According to HISS, silicon dangling bond with two Si neighbors and one O neighbor, near the interface of a HfO2/SiO2 bilayer on Si(001) (0.5 Å into the Si from interface 4, the lower (001) face of Si against SiO2, total charge 0, reaction: Si-H + H′2 → Si-H′ + HH′) (remark: one path at one site in one model; the reactants have a lower arrangement; the same calculation in HSE06 missed its lab check) has an initial-state energy EIS referenced to the isolated neutral passivated dangling bond and H2(g) of 0.49 eV.
According to scalar-relativistic Hartree-Fock, an isolated neutral He–Cu atom pair (lowest electronic state found, relative to the separate atoms) (remark: not checked against measurements) has an energy relative to the separated atoms at R = 0.05 Å of 11415.3 eV, an energy relative to the separated atoms at R = 0.07 Å of 7173.6 eV, an energy relative to the separated atoms at R = 0.1 Å of 4215.2 eV, an energy relative to the separated atoms at R = 0.125 Å of 2953.9 eV, an energy relative to the separated atoms at R = 0.15 Å of 2167.7 eV and an energy relative to the separated atoms at R = 0.2 Å of 1257.4 eV.
At the HSE06 level, cubic ZrNi4Zn (#216) (r2SCAN structure) shows a specific Sharvin conductance, (001) plane of 0.452 ×10¹⁵ S/m², a specific Sharvin conductance, (110) plane of 0.460 ×10¹⁵ S/m² and a specific Sharvin conductance, (111) plane of 0.464 ×10¹⁵ S/m².
According to optB86b-vdW on r2SCAN geometries, vacancy-mediated migration of Cu in hexagonal pentatitanium trisilicide (#193) (on Ti's site, paired with a vacancy of Ti) (remark: not checked against measurements; activation energies built on it missed their lab check) has a migration energy along [001] of 2.35 eV, an upper bound on the 3D migration barrier of 2.59 eV and an energy of the highest solute–vacancy exchange transition state above the lowest-energy solute–vacancy pair of 1.28 eV.
At the optB88-vdW//rev-vdW-DF2 level, CF3C(O)O on Ir(211) (remark: the same calculation in rev-vdW-DF2 missed its lab check) shows a formation energy referenced to gas-phase H2O, CH4, HF and H2 of 2.90 eV.
At the r2SCAN+rVV10//rev-vdW-DF2 level, CHC(CH)N on Mo(111) (remark: the same calculation in rev-vdW-DF2 missed its lab check) shows a ΔEf (vs. CH4(g), NH3(g), H2(g)) of 2.55 eV.
At the ωB97M-V//ωB97X-D3(BJ) level, O loss from WO2F2⁺ to give WOF2⁺ in the gas phase (remark: not checked against measurements) shows a ΔE_diss(0 K) of 4.27 eV.
At the HSE06 level, Te incorporated on the P sublattice in zincblende indium(III) phosphide (charge +1) shows an on-site IFC of Te (isotropic) of 7.7 eV/Å².
At the PBEsol on HSE06 geometries level, an interstitial H atom neighboring an interstitial N atom in monoclinic hafnium dioxide (#14) (charge -1, spin 1/2, about C1 symmetry, nucleus: O with 1 N at 2.06 Å, 3 Hf at 2.09 to 2.15 Å and 1 H at 2.26 Å, 2.06 Å from the atom with the most spin) (remark: this charge is never the stable one) shows a ¹⁷O isotropic hyperfine coupling constant of -38.3 MHz, an anisotropic part b of the ¹⁷O hyperfine interaction (A∥ = a_iso + 2b) of -55.5 MHz, a ¹⁷O nuclear quadrupole coupling e²Qq/h of -3.07 MHz and a Voronoi spin population of the atom of 0.334 electrons.
At the HSE06 level, Br incorporated on the As sublattice in B3 aluminum arsenide shows a nearest-neighbour Br–Al distance, charge state +2 of 2.72 angstrom, a displacement of Br from the lattice site in charge state +2 of 0.04 angstrom, a nearest-neighbour Br–Al distance, charge state +1 of 2.64 angstrom, a displacement of Br from the lattice site in charge state +1 of 0.11 angstrom, a nearest-neighbour Br–Al distance, charge state 0 of 2.64 angstrom and a displacement of Br from the lattice site in charge state 0 of 0.07 angstrom.
At the r2SCAN ΔSCF level, an O atom (of a hydroxyl; neighbours In at 2.17 Å (which has 5 O), In at 2.32 Å (6 O), In at 2.37 Å (6 O); H at 0.978 Å; 0.98 Å from the defect) at interstitial H (charge -1; as a hydroxyl; nearest metals In at 2.6 Å, In at 2.7 Å, In at 2.8 Å, In at 2.9 Å and In at 3.1 Å) in amorphous indium-gallium oxide (3:1 In:Ga) (remark: a learned potential made the glass; it may ionize in a larger cell; metals trap two of the electrons, and in HSE06 such forms are almost never as stable as charge +1; without the cell's charged background, about 0.2 eV higher per unit of positive charge) shows an oxygen 1s core-level binding energy minus its mean value in the film without defects of 1.71 eV.
According to HSE06 on r2SCAN+rVV10 geometries, 2H-WS2 (P63/mmc) with a substitutional As_S density of 5.7×10²⁰ cm⁻³ (1.56% of the S sublattice) (bulk layered crystal, periodic array of neutral dopants, at the undoped r2SCAN+rVV10 lattice, no spin-orbit coupling) (remark: not checked against measurements) has a band velocity at EF normalised to the undoped value after correction for band folding by the dopant array of 0.99, a Bloch character of the unfolded band at the Fermi energy of 87 %, a fraction of the band's weight on arsenic at the Fermi surface of 3.2 % and a projection of the pristine host band onto the atom the dopant replaces, at the Fermi surface of 0.5 %.
According to r2SCAN+rVV10, SiMe2Cl2 adsorbed on bare W(110) (coverage 0.88 per nm², intact) (remark: at best metastable, as a reacted form is lower in r2SCAN+rVV10) has a surface deformation energy of 0.08 eV, an adsorbate preparation energy of 0.03 eV, an interaction energy of adsorbate and substrate frozen in their adsorbed geometries of -0.95 eV and a non-local van der Waals contribution to the adsorption energy of -0.51 eV.
According to HSE06-D3(BJ)//r2SCAN+rVV10, the etch step (*Si)2(*SiH)SiCl + H2O(g) → (*Si)2SiCl(OH) + *SiH2 (H2O breaking the Si-Si dimer bond) on hydrogen-passivated Si(100)-2×1 surface with one hydrogen atom on each dimer atom (1.18 nm² cell) (remark: not checked against measurements) has an adsorption energy of the pre-reaction complex (negative if exothermic) of -0.21 eV and an energy of the product state with respect to the non-interacting reactants of -0.76 eV.
According to r2SCAN, an added Co atom in organosilicate glass (SiCOH), methyl-to-silicon ratio 2:3 (charge +2, mean over cells' lowest sites) (remark: this method missed its lab check; the glass is a bond-switching model) has a dNN of Co of 2.03 angstrom.
According to HSE06 on r2SCAN geometries, GaAs (F-43m) with Ge on 6.25% of the As sites (1.4×10²¹ cm⁻³) (periodic array of neutral dopants, at the undoped r2SCAN lattice, no spin-orbit coupling) (remark: not checked against measurements) has a band velocity at EF normalised to the undoped value after correction for band folding by the dopant array of 1.04, a Bloch character of the unfolded band at the Fermi energy of 79 %, a fraction of the band's weight on germanium at the Fermi surface of 12 % and a projection of the pristine host band onto the atom the dopant replaces, at the Fermi surface of 4.4 %.
At the r2SCAN-D4/SMD//B3LYP-D4 level, the aqueous cleavage of the Si-O bond of Si(OSiH3)3-OSiH3 (a cluster model of SiO2) by water (3 further explicit waters, in pure water, associative path) (remark: this method missed its lab check) shows a complexation free energy at 25 °C (reactant complex minus separated reactants) of 27.5 kJ mol⁻¹, a free energy of intermediate 1 (adduct) at 25 °C with respect to the separated reactants of 58.7 kJ mol⁻¹, a second-intermediate free energy referenced to the free reactants (adduct, 25 °C) of 79.2 kJ mol⁻¹ and a ΔG of the product complex vs. separated reactants (25 °C) of 26.3 kJ mol⁻¹.
According to transition-state theory on r2SCAN+rVV10, the reaction B-N + NH3 → B-NH2 + H-N of one molecule with one B-N bond in amorphous SiBCN with 8 at.% H (Si28B24N54C8H10 model) (at one 1.58 Å bond picked as typical, with the attacked B bonded to 3 N, and the leaving N to 3 B and 1 Si at angles of 103°, 106° and 136° to the bond) (remark: not checked against measurements; the glass is a bond-switching model; other bonds change too; this glass's gap and easiest reactions may be those of defects; includes the molecule's move from another atom, where it may react more easily; no tunnelling or back reaction) has a lg k at 400 °C (rate constant k in s⁻¹, reactant molecule already beside the bond) of -2.5 and a lg k at 900 °C (rate constant k in s⁻¹, reactant molecule already beside the bond) of 4.1.
According to DD-PBE0 on HSE06 geometries, Fe incorporated on the Ga sublattice neighboring a missing N atom in wurtzite gallium(III) nitride (#186) (charge +3, spin 5/2, about C3v symmetry, nucleus: Ga with 4 N at 1.93 to 1.97 Å, 3.29 Å from the atom with the most spin, mean of 6 alike) has a Voronoi spin population of the atom of 0.012 electrons.
According to LDA, wurtzite ZnO with 25% Ca on the cation sublattice ((0001) film at +1% biaxial strain, one quasi-random Zn36Ca12O48 cell, single domain) (remark: not checked against measurements) has a piezoelectric coefficient e33 of 1.95 C m⁻², a piezoelectric coefficient e31 of -0.60 C m⁻², a piezoelectric coefficient e15 of -0.40 C m⁻² and an effective thin-film piezoelectric coefficient e31,f of -2.11 C m⁻².
At the harmonic transition-state theory on rev-vdW-DF2 level, the reaction RuCp2* → Ru(Cp)* + (Cp)* on Ru(0001) precovered with 1.3 (Cp) per nm² (1.59 nm² cell) (remark: this method missed its lab check on clean surfaces' barriers; DFT didn't follow the whole path; may be too fast, as any rise to the separated fragments isn't counted) shows a base-10 logarithm of the forward reaction rate constant in s⁻¹ at 200 °C of 0.1, a base-10 logarithm of the forward reaction rate constant in s⁻¹ at 300 °C of 2.3, a base-10 logarithm of the forward reaction rate constant in s⁻¹ at 400 °C of 3.8 and a common logarithm of the reaction probability per surface collision from the gas phase at 300 °C, layer blocking not included of -8.0.
At the r2SCAN-D4//ωB97X-D3(BJ) level, the homogeneous gas reaction RuOF4 + CH3OH → Ru(CH3O)(OH)F4 (addition route) (remark: not checked against measurements; spin-contaminated) shows an enthalpy of reaction at 298 K of -53.0 kJ mol⁻¹.
At the DD-PBE0 on HSE06 geometries level, F incorporated on the O sublattice in rutile (titania) (charge 0, spin 1/2, about Cs symmetry, nucleus: Ti with 5 O at 1.98 to 2.04 Å and 1 F at 2.08 Å, with the most spin) (remark: hardly checked against measurements for such a metal; much of the isotropic part may be the PAW potential's error; the orbital term is left out, and may be large) shows an isotropic hyperfine parameter a for ⁴⁷Ti of 27.2 MHz.
At the HSE06 level, F incorporated on the P sublattice in zincblende boron phosphide (#216) shows a zero-phonon energy for electron capture at a centre of charge +1 of 1.16 eV, a lattice relaxation energy for electron capture by the +1 charge state of 0.10 eV, a ⟨ħω⟩ (e⁻ capture, initial q = +1) of 73 meV, a lower-bound Huang-Rhys factor for capture of an electron by the defect with charge +1 of 1.4, a classical nonradiative multiphonon (NMP) barrier for electron capture in charge state +1 of 2.75 eV and a peak emission energy Eem for electron capture at charge +1 (if radiative) of 1.06 eV.